First-principles data

1. titanium-doped InAs (F-43m) with a dopant concentration of 5.6×10²⁰ atoms/cm³ (3.12% of the indium replaced), periodic neutral doping, host r2SCAN-rVV10 lattice, site symmetry -42m, without spin-orbit coupling: TASK on r2SCAN geometries (remark: not checked against measurements; another form is close in energy, and other methods may prefer it) calculated band center of the majority-spin Ti d states within the gap relative to E$_{VBM}$ 0.58 eV, calculated lower band edge of the majority-channel Ti d gap level with respect to the VBM 0.56 eV, calculated top of the spin-majority Ti d states within the gap relative to the valence band maximum 0.63 eV, electron filling of the spin-majority Ti d-derived gap level 100 %, Ti-projected weight of the spin-majority Ti d gap state 79 %